DFT results

| Crystal | Symmetry | Functional | Remark | Energy of formation [eV per atom] | lab value |
|---|---|---|---|---|---|
| orthorhombic La₃Rh₂ZnGa₂ | Ima2 | HSE06 | doubtful: it includes the strain energy of another functional's geometry | -0.69 | - |
| tetragonal HfPdAg | I4mm | rMS-RPBEl | - | -0.53 | - |
| zinc-blende InSb | - | HSE06 | - | -0.23 | formation enthalpy -30.5 kJ/mol (zincblende, 300 K) |
| BaPdPt2O6 | Cmmm | MACE-MPA-0 (machine-learned potential) | - | -1.08 | - |